First-principles data

According to r²SCAN, rhombohedral Ca4Pt2Ag (space group No. 166) has a resistivity times mean free path along worst axis of 25.6 ×10⁻¹⁶ Ω m².